DFT results

GeSc₂Te₄, sheet, uniaxial ε = +2.4% along the shortest lattice translation by GGA-PBEsol → E_vac − E_CBM 4.6 eV
CdSe, sheet by HSE → E_vac − E_CBM 4.4 eV
Ge₂SeTe, sheet, uniaxial ε = +1% along the shortest lattice translation by LDA → E_vac − E_CBM 3.9 eV
AsSbSeTe₂, sheet by HSE → E_vac − E_CBM 4.2 eV
CdCl2, sheet by GGA-PBEsol → E_vac − E_CBM 3.8 eV
BrGeN, sheet by HSE06@PBE → E_vac − E_CBM 4.7 eV
BiS₃Sb, sheet, -1.5% in-plane uniaxial strain perpendicular to the shortest lattice vector by r²SCAN (remark: doubtful) → E_vac − E_CBM 5.1 eV
Se₂W, sheet by r²SCAN → E_vac − E_CBM 3.7 eV
Sb₄Se₃Te₃, sheet, in-plane εxx = εyy = +1.5% by GGA-PBEsol (remark: doubtful) → E_vac − E_CBM 4.5 eV
GeS₈Sn₃, sheet, uniaxial Δa/a0 = +3% at fixed transverse dimensions, with a the shortest lattice vector by HSE → E_vac − E_CBM 5.3 eV
BiBr₆V, sheet, uniaxial ε = +3% along the shortest lattice translation by r²SCAN → E_vac − E_CBM 5.8 eV
Pt₃S₂Se₃Te, sheet, in-plane εxx = εyy = +1% by GGA-PBEsol → E_vac − E_CBM 4.4 eV
InS, sheet by HSE06@PBE → E_vac − E_CBM 4.4 eV
O₄PbSn₃, sheet by GGA-PBEsol (remark: doubtful) → E_vac − E_CBM 2.2 eV
S₂Se₂SiSn, sheet by PBEsol+D3(BJ) (remark: doubtful) → E_vac − E_CBM 5.4 eV
As₃Bi₂Br₃Ga₂, sheet by rVV10 (remark: doubtful) → E_vac − E_CBM 5.0 eV
S₃Se₄Sn₄Te, sheet, lattice fixed to that of Zr₄Se₄TeS₃ by HSE → E_vac − E_CBM 5.0 eV
S₂W, sheet by r²SCAN → E_vac − E_CBM 4.0 eV
GaIn₅Se₆, sheet, in-plane εxx = εyy = +1.5% by r²SCAN (remark: doubtful) → E_vac − E_CBM 4.5 eV
GeTe, sheet by GGA-PBE → E_vac − E_CBM 3.4 eV
ClCrO, sheet by GGA-PBE → E_vac − E_CBM 4.8 eV
MoSe2, sheet by GGA-PBE → E_vac − E_CBM 3.9 eV
Br₆PbZr, sheet, in-plane εxx = εyy = -3% by GGA-PBEsol → E_vac − E_CBM 4.2 eV
ZnCdP2S6, sheet, +2% biaxial strain in its plane by GGA-PBE → E_vac − E_CBM 4.5 eV